Computed values

Formula  Symmetry  System  Method  Remark  Result
orthorhombic mercuric oxide  -  +2% (001) biaxial strain, out-of-plane dimension fixed  PBEsol+D3(BJ)  doubtful: it relaxed to a cell whose proportions differ from the given one's by over 8%  strain energy per atom 6.400 meV atom⁻¹; half-trace of the in-plane stress tensor (compression negative) 3.521 GPa
W3Te4S2  P1  -  rVV10  -  directionally averaged hole effective mass (harmonic mean) 1.141 mₑ; GH 24.21 GPa; Young's modulus E in the Hill approximation 60.95 GPa; highest Γ-point phonon frequency of the simulation cell 357.3 1/cm; energy of mixing ΔE_mix (reference states: WS2 and WTe2, both in space group R3m) 16.84 meV atom⁻¹; ν (Hill average) 0.259
NaLi2BiI6  R3  +3% biaxial strain in the (0001) plane  r2SCAN  -  mean atomic volume 37.4 Å3/atom
ordered AlSb0.75As0.25  Pm-3m  -  PBEsol  -  K0 72 GPa
Na3Ag2AuF6  C2/m  +0.8% (001) biaxial strain  r2SCANh  -  calculated minimum vertical band gap 3.239 eV
IrRhZnGa  F-43m  -  optB86b-vdW  -  density of states within about 0.2 eV of the Fermi energy 0.256 states/eV per atom; Fermi-surface average of vF 8.817 10⁵ m/s; GH 93.97 GPa; Young's modulus E in the Hill approximation 246.3 GPa; c11 318.1 GPa; c12 165.8 GPa
Ta8Cu  I4/mmm  -  r2SCAN  -  softest optical mode frequency at q = 0 (negative if unstable) 83.00 1/cm
TiTaGe  I4/mmm  -  PBEsol  -  product of resistivity and electron mean free path in the ab plane 12.88 10⁻¹⁶ Ω m²; c-axis resistivity–mean free path product 15.59 10⁻¹⁶ Ω m²; ν (Hill average) 0.385
ordered W0.75Mo0.25Si2  P4/mmm  -  PBEsol  -  softest optical mode frequency at q = 0 (negative if unstable) 92.11 1/cm; ab-plane electron-phonon resistivity at 300 K 14.37 uOhm cm; phonon contribution to the c-axis resistivity at 300 K 10.28 uOhm cm; e-ph coupling constant 0.091; average distance an electron travels between collisions at 300 K 40.34 nm
ordered Sr0.5Ca0.5Br  R-3m  -  PBEsol  -  mean atomic volume 37.9 Å3/atom
Ta3W  P2/m  -  r2SCAN  -  density of states within about 0.2 eV of the Fermi energy 0.959 states/eV per atom; Fermi-surface average of vF 4.983 10⁵ m/s; directionally averaged bare plasma frequency 7.370 eV; ρ0λ averaged over transport directions 5.894 10⁻¹⁶ Ω m²
Ga4NPAs2  Amm2  -  vdW-DF  doubtful: it includes the strain energy of another functional's geometry  heat of formation -0.18 eV/atom